KNa2Cl3 [Immm], +2% uniaxial strain parallel to [100]
functional: LDA
average volume per atom: 23.3 A^3/atom